DFT results

When Cu3 Rh8 Sn6 (space group R-3) is calculated with DFT-PBEsol, the formation energy is -0.35 eV/atom.

When calcite-type ScBO₃ (space group R-3c) is calculated with BEEF-vdW, the formation energy is -3.04 eV/atom.